Calculated properties

AgCu2SbSe4 (I-4), (211) surface | DFT-r2SCAN | surface energy 0.30 J/m2
CsTe4 (P21/c), (10-1) surface | DFT-r2SCAN | surface energy 0.17 J/m2
(101̄1) HfTaAlC surface (P6̄m2, no. 187) | DFT-r2SCAN | surface energy 2.29 J/m2
(001) ordered Hg₀.₈Cd₀.₂Te₀.₂Se₀.₈ surface (I4̄m2, no. 119) | DFT-r2SCAN | surface energy 0.13 J/m2
(112̄0) ordered Hf₀.₇₅Zr₀.₂₅ surface (P6₃/mmc, no. 194) | DFT-r2SCAN | surface energy 1.93 J/m2
(202̄1) Nb₄W₂Mo₃ surface (P3̄m1, no. 164) | DFT-r2SCAN | surface energy 3.30 J/m2
(001) Hf₈ON₂ surface (C2/m, no. 12) | DFT-r2SCAN | surface energy 1.82 J/m2
(511̄) Tc₂PdPt₈ surface (C2/m, no. 12) | DFT-r2SCAN | surface energy 1.91 J/m2